Simulation summary

| Crystal | Symmetry | Case | Method | Remark | Result |
|---|---|---|---|---|---|
| Y$_{2}$O$_{3}$ in the amorphous state | - | reaction Y-O + H2O → Y-OH + H-O of one molecule with one Y-O bond, one scissile bond of 2.32 Å selected for a low-lying transition state, with 6 O around the target Y and 3 Y around the leaving O, whose other bonds are at 96° and 131° to it | r²SCAN+rVV10 | this method missed its lab check on reaction energies; a learned potential made the glass; other bonds change too; the search is unsure in glasses with a metal; the molecule falls apart with no barrier | energy change on reaction, starting from the free gas and the gas-free glass (negative when favoured) -1.37 eV |
| tantalum trialuminide | I4/mmm | D022 structure, in tension along [001], other stresses relaxed | DFT-r2SCAN | past the first instability in r2SCAN | dilatation at 17.5% applied strain in tension 14.1 %; dilatation at 20% applied strain in tension 16.2 %; dilatation at 22.5% applied strain in tension 18.3 %; dilatation at 25% applied strain in tension 20.5 %; dilatation at 27.5% applied strain in tension 22.7 %; dilatation at 30% applied strain in tension 24.9 % |
| ZnEt2 adsorbed on fluorinated bixbyite In2O3(111), with 3.4 bridging F per nm² | - | coverage 0.56 per nm², reacted: split into ZnC2H5 (on F and O) and C2H5 (on O), 1 Zn-C bond opened | rev-vdW-DF2//r²SCAN+rVV10 | not checked against measurements; electrons probably enter the slab's conduction band, so it's sensitive to the cell and method; other products may be lower | reaction energy for chemisorption from the gas, with reaction at the surface (negative = exothermic) -1.76 eV |
| adsorbed CHF$_{3}$ on the hydroxylated ($\bar{1}$11) surface of monoclinic HfO$_{2}$, with 2.3 terminal and 2.3 bridging OH groups per nm² | - | molecularly adsorbed at 0.76 per nm² | RPBE-D3//r²SCAN+rVV10 | not checked against measurements | E$_{slab}$+ads − E$_{slab}$ − E$_{ads}$,free -0.41 eV |